Calculated properties

Formula, Space group, System, Functional, Remark, Result, experiment
TaAsBr, R3m, "sheet, 4 layers", r2SCAN, -, calculated band-gap energy 0.00 eV, -
Ge₄TeSe₃, "R3m, no. 160", -, PET-OMAD-S (machine-learned potential), -, mean atomic volume 23.5 Å^3/atom, -
Zr₃Si₃N₈, "Pm, no. 6", -, PBEsol, -, E_f -1.18 eV per atom, -
GdY₂N₃, "P3̄m1, no. 164", -, SevenNet-l3i5+D3(BJ) (machine-learned potential), -, mean atomic volume 14.7 Å^3/atom, -
W₂MoN₃, "P6̄m2, no. 187", "Cᵢ⁰ defect, 24-atom cell", PBE, -, electronic density of states near the Fermi level (within about 0.4 eV) 0.376 states/eV per atom, -
orthorhombic RuB₂, -, -, PBEsol, -, electronic density of states near the Fermi level (within about 0.2 eV) 0.216 states/eV per atom, -
SnGeSe₄, -, atomically thin sheet, LDA, -, conduction band minimum below the vacuum level 5.85 eV, -
(112̄0) WC-type WN surface, -, 8.6 Å film, PBEsol, -, workfunction 4.56 eV, WN (phase not stated): work function 5 eV (capacitor top electrode material)
RuNiAl₃, "I4mm, no. 107", "Ru_Ni⁰ defect, 25-atom cell", r2SCAN, -, electronic density of states near the Fermi level (within about 0.4 eV) 0.290 states/eV per atom, -
langasite-type Ba₃Zn₃P₂TeO₁₄, -, "As_P defect, 1 in 4", PET-OMAD-S (machine-learned potential), -, ΔE_sub 4.47 eV, -
InGaSe₂, "P3̄m1, no. 164", "atomically thin sheet, 3 layers", LDA, -, calculated band-gap energy 0.84 eV, -
WMoSTe₃, "Cm, no. 8", -, PBE+D3(BJ), -, unit-cell parameter a 13.60 Å; b 3.412 Å; unit-cell parameter c 5.899 Å; density 8.503 g cm⁻³; mean nearest-neighbour (NN) spacing 2.562 Å; angle between the a and c axes of the conventional cell 97.45 deg, -
(0 0 1) Ti₂N surface, "I4₁/amd, no. 141", 4.4 Å film, PET-OMat-S (machine-learned potential), -, E_surf 1.71 J/m2, -
MgZnO₂, "R3m, no. 160", "Oᵢ⁰ defect, 28-atom cell", PBEsol, -, maximum displacement of a host atom from its unrelaxed position 0.741 Å, -
α-LiH₂N, -, "C_N defect, 12.5% C", r2SCAN, -, total magnetization of the cell 1 μB, -
WMoSe4, -, "neutral W vacancy in a sheet, 36-atom cell", r2SCAN, "doubtful: the moment doesn't fit the electron count, so bands are partly filled on this k-mesh", total magnetization of the cell 3.05 μB; largest single-site spin moment (m_max) 0.296 μB, -